{"compound": "Zn19S18", "space_group": "P3m1", "method": "r²SCAN", "ΔEf [eV atom⁻¹]": -0.93}
{"compound": "In2ZnGe3O10", "space_group": "Amm2", "method": "r²SCAN", "ΔEf [eV atom⁻¹]": -1.70}
{"compound": "Rb2K4Mg3Si3Te6Se6", "space_group": "C2", "method": "r2SCAN+rVV10", "ΔEf [eV atom⁻¹]": -1.00}
{"compound": "NbKSe2", "space_group": "R3m", "method": "r2SCAN+rVV10", "ΔEf [eV atom⁻¹]": -1.20}